Calculated properties

r2SCAN+rVV10 gives AlCu3As2 (P3m1) an energy of formation of -0.11 eV/atom.

r2SCAN+rVV10 gives Co3AsP (P4/nmm) an energy of formation of -0.23 eV/atom.

r2SCAN+rVV10 gives Bi3GaTe6 (R-3m) an energy of formation of -0.22 eV/atom.

DFT (r2SCAN) predicts that Cs2CuF6 (I4/mmm) has an energy of formation of -2.22 eV/atom.

DFT (r2SCAN) gives Al3NiCo (P3m1) an energy of formation of -0.50 eV/atom.

DFT (r2SCAN) predicts that Nb2Sr2O5 (Cmcm) has an energy of formation of -2.88 eV/atom.

r2SCAN+rVV10 gives Sn2ZrSe6 (P21/m) an energy of formation of -0.78 eV/atom.

DFT (r2SCAN) gives Ru7B3 (P63mc) an energy of formation of -0.14 eV/atom.

DFT (r2SCAN) gives SrSiB2O6 (P212121) an energy of formation of -2.93 eV/atom.

r2SCAN+rVV10 predicts that zinc-blende MnSe (F-43m) has an energy of formation of -0.91 eV/atom. As measured, MnSe (cubic, Fm-3m) has a formation enthalpy of -155.6 kJ/mol (298 K).

r2SCAN+rVV10 gives NiAs2S4 (Pbam) an energy of formation of -0.22 eV/atom.

DFT (r2SCAN) predicts that OsMn2Tc (Pmm2) (spin polarisation off) has an energy of formation of 0.25 eV/atom.

r2SCAN+rVV10 predicts that SnHg2Sc (P4/mmm) has an energy of formation of -0.36 eV/atom.

r2SCAN+U gives NiZnGeO4 (P4122) an energy of formation of -1.69 eV/atom.

DFT (r2SCAN) gives SnGaTi (P4/nmm) an energy of formation of -0.33 eV/atom.

DFT (r2SCAN) predicts that FeVSi (Pnma) has an energy of formation of -0.42 eV/atom.

DFT (r2SCAN) gives C14 FeBe2 (P63/mmc) an energy of formation of -0.23 eV/atom.

DFT (r2SCAN) gives GaZnIrSc (F-43m) an energy of formation of -0.56 eV/atom.

r2SCAN+D4 predicts that C6H4N6Se2 (P-1) has an energy of formation of 0.15 eV/atom.

r2SCAN+U predicts that FeNi6O7 (C2/c) has an energy of formation of -1.25 eV/atom.

r2SCAN+rVV10 predicts that GeSi2P4 (C2/m) has an energy of formation of -0.08 eV/atom.

DFT (r2SCAN) gives MnPd4H (C222) an energy of formation of -0.27 eV/atom.

r2SCAN+rVV10 predicts that SnBi2Te5 (Pm) has an energy of formation of -0.22 eV/atom.

DFT (r2SCAN) gives InPt2Ge (Pmn21) an energy of formation of -0.53 eV/atom.

r2SCAN+U predicts that HfNi2BaO6 (Immm) has an energy of formation of -2.26 eV/atom.

r2SCAN+rVV10 predicts that SnSF2 (P3121) has an energy of formation of -1.72 eV/atom.

DFT (r2SCAN) gives Cu3YO6 (C2/c) an energy of formation of -1.43 eV/atom.

DFT (r2SCAN) gives BaGe2NbN5 (P212121) an energy of formation of -0.70 eV/atom.

r2SCAN+rVV10 gives Ni4YPSe4 (P3) an energy of formation of -0.82 eV/atom.

DFT (r2SCAN) predicts that Li2Y2Ge2Mo9O24 (R3m) has an energy of formation of -2.29 eV/atom.

DFT (r2SCAN) gives PtKTe3 (P21/c) (spin polarisation off) an energy of formation of -0.61 eV/atom.

DFT (r2SCAN) gives Ga2Fe2Te5 (R-3m) an energy of formation of -0.18 eV/atom.